Compound; Case; Method; Result
an isolated pair of neutral Al and Zr atoms; lowest electronic state found; scalar-relativistic r²SCAN; "energy of the second-lowest electron configuration found relative to the lowest at r = 1 Å 0.06 eV; energy of the second-lowest electron configuration found relative to the lowest at r = 1.1 Å 0.16 eV; energy of the second-lowest electron configuration found relative to the lowest at r = 1.2 Å 0.57 eV; energy of the second-lowest electron configuration found relative to the lowest at r = 1.3 Å 0.66 eV; energy of the second-lowest electron configuration found relative to the lowest at r = 1.4 Å 0.34 eV; energy of the second-lowest electron configuration found relative to the lowest at r = 1.5 Å 0.09 eV"
two-atom system of uncharged Be and Kr in free space; lowest of the calculated electronic states; scalar-relativistic r²SCAN; "energy of the second-lowest electron configuration found relative to the lowest at r = 0.8 Å 0.62 eV; energy of the second-lowest electron configuration found relative to the lowest at r = 1.2 Å 0.92 eV; energy of the second-lowest electron configuration found relative to the lowest at r = 1.3 Å 0.78 eV; energy of the second-lowest electron configuration found relative to the lowest at r = 1.4 Å 0.66 eV; energy of the second-lowest electron configuration found relative to the lowest at r = 1.5 Å 0.58 eV; energy of the second-lowest electron configuration found relative to the lowest at r = 1.6 Å 0.55 eV"
two-atom system of uncharged Mn and Ba in free space; lowest of the calculated electronic states; scalar-relativistic r²SCAN; "energy of the second-lowest electron configuration found relative to the lowest at r = 1.8 Å 0.52 eV; energy of the second-lowest electron configuration found relative to the lowest at r = 2 Å 0.91 eV; energy of the second-lowest electron configuration found relative to the lowest at r = 2.2 Å 0.69 eV; energy of the second-lowest electron configuration found relative to the lowest at r = 2.4 Å 0.56 eV; energy of the second-lowest electron configuration found relative to the lowest at r = 2.6 Å 0.50 eV"
two-atom system of uncharged H and Bi in free space; lowest of the calculated electronic states; scalar-relativistic r²SCAN; "energy of the second-lowest electron configuration found relative to the lowest at r = 0.3 Å 0.60 eV; energy of the second-lowest electron configuration found relative to the lowest at r = 0.35 Å 0.74 eV; energy of the second-lowest electron configuration found relative to the lowest at r = 0.4 Å 0.82 eV; energy of the second-lowest electron configuration found relative to the lowest at r = 0.45 Å 0.84 eV; energy of the second-lowest electron configuration found relative to the lowest at r = 0.5 Å 0.84 eV; energy of the second-lowest electron configuration found relative to the lowest at r = 0.6 Å 0.94 eV"